formula	space group	theory	electronic DOS in a window of about ±0.4 eV centered on the Fermi energy [states/eV per atom]	DOS spin polarization near EF [%]	Hill-averaged shear modulus GH [GPa]	isotropic Young's modulus in the Voigt–Reuss–Hill (VRH) scheme [GPa]	C11 [GPa]	C12 [GPa]
Mn3RhSe8	No. 164	rVV10	0.445	5.30	19.21	50.55	95.83	35.92